## cluster of 5 Nb atoms on Rh(111), lowest form found, unreacted with the surface
RPBE results
remark: the same calculation in r2SCAN+rVV10 missed its lab check
energy gain per atom on clustering of isolated adatoms (positive if clustering is favorable): -0.26 eV
detachment energy of one atom to an isolated adatom: -0.14 eV
energy per atom relative to the bulk metal: 0.28 eV
Eb/n relative to isolated gas-phase atoms (positive = bound): 6.11 eV
dissociation energy into adsorbed 3-atom and 2-atom clusters: -0.27 eV

## Cu_5 cluster on Si(100)-(2×1) with Cl on both dimer atoms, one apiece, lowest form found, unreacted with the surface
r²SCAN+rVV10 results
remark: this method missed its lab check; an atom lies within the surface; includes the cost of raising sunken adatoms to the surface; rests on an intact structure that is metastable against reacting with the surface
energy gain per atom on clustering of isolated adatoms (positive if clustering is favorable): 0.55 eV
detachment energy of one atom to an isolated adatom: 0.80 eV

## 2-atom Rh nucleus on low-cristobalite SiO2(101) covered with 4.9 NH2 per nm², lowest form found, unreacted with the surface
DFT-PBEsol results
remark: the same calculation in r2SCAN+rVV10 missed its lab check; may include a change of the surface itself; an atom lies within the surface; the surface is metastable, as it has a lower form
energy gain per atom on clustering of isolated adatoms (positive if clustering is favorable): 0.86 eV
detachment energy of one atom to an isolated adatom: 1.72 eV
energy per atom relative to the bulk metal: 2.83 eV
Eb/n relative to isolated gas-phase atoms (positive = bound): 3.84 eV

## a 3-atom Nb cluster on Ti(0001), lowest form found, unreacted with the surface
RPBE results
remark: the same calculation in r2SCAN+rVV10 missed its lab check; the slab's magnetism may be an artefact
energy gain per atom on clustering of isolated adatoms (positive if clustering is favorable): 0.72 eV
detachment energy of one atom to an isolated adatom: 1.16 eV
energy per atom relative to the bulk metal: 0.71 eV
Eb/n relative to isolated gas-phase atoms (positive = bound): 5.68 eV

## a 6-atom Pd cluster on bare GaAs(110), lowest form found, unreacted with the surface
r²SCAN+rVV10 results
remark: this method missed its lab check; an atom lies within the surface; a larger cell may hold a lower, longer shape; rests on an intact structure that is metastable against reacting with the surface
energy gain per atom on clustering of isolated adatoms (positive if clustering is favorable): 0.03 eV
detachment energy of one atom to an isolated adatom: 0.39 eV
Eb/n relative to isolated gas-phase atoms (positive = bound): 3.95 eV
dissociation energy into adsorbed 3-atom and 3-atom clusters: 0.46 eV

## a 5-atom Re cluster on bare NiAl(110), lowest form found, unreacted with the surface
RPBE results
remark: the same calculation in r2SCAN+rVV10 missed its lab check
energy gain per atom on clustering of isolated adatoms (positive if clustering is favorable): 1.73 eV
detachment energy of one atom to an isolated adatom: 1.76 eV
energy per atom relative to the bulk metal: 1.96 eV
Eb/n relative to isolated gas-phase atoms (positive = bound): 5.08 eV
dissociation energy into adsorbed 3-atom and 2-atom clusters: 3.27 eV

## adsorbed ruthenium cluster of 3 atoms on clean monoclinic WO3(001), lowest form found, unreacted with the surface
rev-vdW-DF2 results
remark: the same calculation in r2SCAN+rVV10 missed its lab check
energy gain per atom on clustering of isolated adatoms (positive if clustering is favorable): 0.75 eV
energy per atom relative to the bulk metal: 2.81 eV
Eb/n relative to isolated gas-phase atoms (positive = bound): 4.35 eV

## Pd_4 on W(110)-(2×1)-O (0.5 ML, threefold hollow sites), lowest form found, unreacted with the surface
DFT-PBEsol results
remark: the same calculation in r2SCAN+rVV10 missed its lab check; a larger cell may hold a lower, longer shape; rests on an intact structure that is metastable against reacting with the surface
energy gain per atom on clustering of isolated adatoms (positive if clustering is favorable): -0.25 eV
detachment energy of one atom to an isolated adatom: -1.45 eV
energy per atom relative to the bulk metal: 0.50 eV
Eb/n relative to isolated gas-phase atoms (positive = bound): 3.95 eV
dissociation energy into adsorbed 2-atom and 2-atom clusters: -1.33 eV

## supported Pd_2 cluster on SiC(0001) (4H polytype, one terminal H on every top Si site), lowest form found, including any reaction with the surface
DFT-PBEsol results
remark: the same calculation in r2SCAN+rVV10 missed its lab check; it reacts with the surface, and a lower structure may well be missing
energy gain per atom on clustering of isolated adatoms (positive if clustering is favorable): 0.44 eV
energy per atom relative to the bulk metal: 0.96 eV
Eb/n relative to isolated gas-phase atoms (positive = bound): 3.48 eV

## 2-atom Ti cluster on bare distorted cubic TaN(100), lowest form found, unreacted with the surface
DFT-PBEsol results
remark: the same calculation in r2SCAN+rVV10 missed its lab check; the intact adatom is only metastable; rests on an intact structure that is metastable against reacting with the surface; a soft, vacancy-free slab, unlike the real crystal
energy gain per atom on clustering of isolated adatoms (positive if clustering is favorable): 0.63 eV
detachment energy of one atom to an isolated adatom: 1.25 eV

## cluster of 6 In atoms on adsorbate-free Ge(100) in the p(2×2) buckled-dimer reconstruction, lowest form found, unreacted with the surface
rev-vdW-DF2 results
remark: the same calculation in r2SCAN+rVV10 missed its lab check; the flat form isn't level
energy gain per atom on clustering of isolated adatoms (positive if clustering is favorable): 0.13 eV
detachment energy of one atom to an isolated adatom: 0.15 eV
Eb/n relative to isolated gas-phase atoms (positive = bound): 2.57 eV
dissociation energy into adsorbed 4-atom and 2-atom clusters: 0.13 eV
dissociation energy into adsorbed 3-atom and 3-atom clusters: 0.35 eV

## a 4-atom Co cluster on bare monoclinic ZrO2(-111), lowest form found, unreacted with the surface
DFT-PBEsol results
remark: the same calculation in r2SCAN+rVV10 missed its lab check; rests on an intact structure that is metastable against reacting with the surface
energy gain per atom on clustering of isolated adatoms (positive if clustering is favorable): 1.64 eV
detachment energy of one atom to an isolated adatom: 2.17 eV

## a 3-atom Ta cluster on Mo(110), with half a layer of O in threefold hollows (2×1), lowest form found, including any reaction with the surface
RPBE results
remark: the same calculation in r2SCAN+rVV10 missed its lab check; it reacts with the surface, and a lower structure may well be missing
energy gain per atom on clustering of isolated adatoms (positive if clustering is favorable): 1.33 eV
energy per atom relative to the bulk metal: -0.04 eV
Eb/n relative to isolated gas-phase atoms (positive = bound): 7.52 eV

## 3-atom zinc nucleus on the surface of monolayer MoTe2, lowest form found, unreacted with the surface
rev-vdW-DF2 results
remark: the same calculation in r2SCAN+rVV10 missed its lab check
energy gain per atom on clustering of isolated adatoms (positive if clustering is favorable): 0.14 eV
detachment energy of one atom to an isolated adatom: 0.32 eV
energy per atom relative to the bulk metal: 0.81 eV
Eb/n relative to isolated gas-phase atoms (positive = bound): 0.30 eV

## 3-atom niobium nucleus on the surface of monolayer MoSe2, lowest form found, unreacted with the surface
rev-vdW-DF2 results
remark: the same calculation in r2SCAN+rVV10 missed its lab check; the program warned about an electronic state
energy gain per atom on clustering of isolated adatoms (positive if clustering is favorable): 1.91 eV
energy per atom relative to the bulk metal: 2.99 eV
Eb/n relative to isolated gas-phase atoms (positive = bound): 4.36 eV

## a 6-atom Fe cluster on bare β-Si3N4(0001), lowest form found, unreacted with the surface
HSE06+D3(BJ)//r²SCAN+rVV10 results
remark: the same calculation in r2SCAN+rVV10 missed its lab check; the program warned about an electronic state; its magnetic state differs between methods; the surface is metastable, as it has a lower form; the flat form isn't level
energy gain per atom on clustering of isolated adatoms (positive if clustering is favorable): -0.46 eV
Eb/n relative to isolated gas-phase atoms (positive = bound): 3.90 eV
dissociation energy into adsorbed 4-atom and 2-atom clusters: -1.00 eV

## Mo_6/GaN(10-10) (clean surface), lowest form found, unreacted with the surface
rev-vdW-DF2 results
remark: the same calculation in r2SCAN+rVV10 missed its lab check; the intact adatom is only metastable; a larger cell may hold a lower, longer shape; the flat form isn't level
energy gain per atom on clustering of isolated adatoms (positive if clustering is favorable): 1.61 eV
detachment energy of one atom to an isolated adatom: 2.20 eV

## Bi_2/MgO(100) (clean surface), lowest form found, unreacted with the surface
r²SCAN+rVV10 results
remark: this method missed its lab check
energy gain per atom on clustering of isolated adatoms (positive if clustering is favorable): 1.05 eV
detachment energy of one atom to an isolated adatom: 2.10 eV
Eb/n relative to isolated gas-phase atoms (positive = bound): 1.45 eV

## Pt_3 on hydroxylated monoclinic HfO2(-111), terminal OH density 2.3 nm⁻², bridging OH density 2.3 nm⁻², lowest form found, unreacted with the surface
DFT-PBEsol results
remark: the same calculation in r2SCAN+rVV10 missed its lab check
energy gain per atom on clustering of isolated adatoms (positive if clustering is favorable): 0.13 eV
energy per atom relative to the bulk metal: 2.13 eV

## 1T-PtSe2-monolayer-supported Sb5 cluster, lowest form found, unreacted with the surface
DFT-PBEsol results
remark: the same calculation in r2SCAN+rVV10 missed its lab check; the intact adatom is only metastable
energy gain per atom on clustering of isolated adatoms (positive if clustering is favorable): 1.73 eV
detachment energy of one atom to an isolated adatom: 1.44 eV

## cluster of 5 Re atoms on Cu(100), lowest form found, unreacted with the surface
r²SCAN+rVV10 results
remark: this method missed its lab check
energy gain per atom on clustering of isolated adatoms (positive if clustering is favorable): 2.18 eV
detachment energy of one atom to an isolated adatom: 2.13 eV
energy per atom relative to the bulk metal: 2.21 eV
Eb/n relative to isolated gas-phase atoms (positive = bound): 5.75 eV
dissociation energy into adsorbed 3-atom and 2-atom clusters: 3.82 eV

## cluster of 5 Ti atoms on Ag(111), lowest form found, unreacted with the surface
r²SCAN+rVV10 results
remark: this method missed its lab check
energy gain per atom on clustering of isolated adatoms (positive if clustering is favorable): 0.91 eV
detachment energy of one atom to an isolated adatom: 1.34 eV
energy per atom relative to the bulk metal: 1.42 eV
Eb/n relative to isolated gas-phase atoms (positive = bound): 3.45 eV
dissociation energy into adsorbed 3-atom and 2-atom clusters: 1.63 eV

## cluster of 4 iron atoms on a bare (10-10)-oriented wurtzite ZnO substrate, lowest form found, unreacted with the surface
r²SCAN+rVV10 results
remark: this method missed its lab check; the flat form isn't level
energy gain per atom on clustering of isolated adatoms (positive if clustering is favorable): 0.59 eV
energy per atom relative to the bulk metal: 1.66 eV
Eb/n relative to isolated gas-phase atoms (positive = bound): 3.22 eV

## 5-atom Nb nanocluster on the hydroxylated α-Al2O3(0001) surface carrying 15.3 bridging OH per nm², lowest form found, unreacted with the surface
DFT-PBEsol results
remark: the same calculation in r2SCAN+rVV10 missed its lab check; rests on an intact structure that is metastable against reacting with the surface
energy gain per atom on clustering of isolated adatoms (positive if clustering is favorable): 3.50 eV
energy per atom relative to the bulk metal: 2.76 eV
dissociation energy into adsorbed 3-atom and 2-atom clusters: 5.18 eV